Simulation summary

RPBE//rev-vdW-DF2 gives NH2NH on the mixed hafnium/nitrogen-terminated HfN (100) surface (remark: the same calculation in rev-vdW-DF2 missed its lab check; the program warned about an electronic state) a formation energy (against NH3(g) and H2(g)) of 0.86 eV. r²SCAN-D4//PBE0-D3(BJ) predicts that the gas-phase reaction BH2I → BHI + H (remark: not checked against measurements) has a reaction enthalpy at 298 K of 411.6 kJ/mol. PBEsol ΔSCF on r²SCAN+rVV10 geometries predicts that a Si atom (in SiH3; bonded to 3 H, and to Si of the surface; one of 2 alike) of reacted Si2H6 (split into 2 × SiH3 (on Si)) on clean (100) surface of silicon with p(2×2) ordering of buckled dimers (coverage 0.85 per nm²) (remark: its lab check passed, but had no case like this; other products may be lower) has a core-level Si 2p3/2 binding energy (from the vacuum level of the adsorbate-free surface, calibrated to one measured line) of 104.91 eV and a core-level Si 2p3/2 binding-energy shift (relative to the substrate's own line) of 0.57 eV. HSE06 hybrid DFT predicts that As_Ti in tetragonal BTO in P4mm (remark: the perfect host is probably unstable at 0 K; the host's gap is unsure; this method missed its lab check) has a transition level above valence band (+1/-1) of 2.45 eV and a transition level below conduction band (+1/-1) of 0.92 eV. DFT-LDA predicts that the ilmenite polymorph of LaYbO3 (stress-free) (remark: not checked against measurements; the ilmenite-type cell's phonons weren't tested) has an energy relative to the perovskite phase of 375.2 meV per formula unit. r²SCAN+rVV10 predicts that the etch step (*O)3HfF + HF(g) + H2O(g) → (*O)2HfF2···*OH + H2O(g) (HF adding across the Hf-O back bond, with H2O as the proton's relay; Hf in place of the reacting Si atom) on OH-terminated SiO2(101) (α-cristobalite, single silanols, 4.9 OH nm⁻²) (1.63 nm² cell) (remark: not checked against measurements) has a reaction energy (from the separated reactants to the separated products) of -1.07 eV, a reaction energy (from the separated reactants to the separated products, at the best site found) of -1.40 eV and a reaction energy (from the separated reactants to the adsorbed products, before desorption) of -1.94 eV. HSE06 hybrid DFT gives B on Si's site in β-Si3N4 in P63/m (in its lowest form at each charge) (remark: not checked against measurements) a change in formation energy at a hydrostatic volume change of -1.5% (charge -1, Fermi level at the valence band top) of -175 meV, a change in formation energy at a hydrostatic volume change of +1.5% (charge -1, Fermi level at the valence band top) of 167 meV, a change in formation energy at -2% biaxial strain in the (001) plane (charge -1, Fermi level at the valence band top) of -399 meV, a change in formation energy at +2% biaxial strain in the (001) plane (charge -1, Fermi level at the valence band top) of 341 meV, a change in formation energy at -1% strain under uniaxial stress along [100] in the most favourable orientation (charge -1, Fermi level at the valence band top) of -62 meV and a change in formation energy at +1% strain under uniaxial stress along [100] in the most favourable orientation (charge -1, Fermi level at the valence band top) of 48 meV. r2SCAN meta-GGA gives Al_i in Al3Y in P63/mmc (remark: not checked against measurements) a migration volume (along c) of -0.3 Å³, a Vineyard attempt frequency (along c) of 0.48 THz and a magnitude of the saddle's imaginary frequency (along c) of 2.4 THz.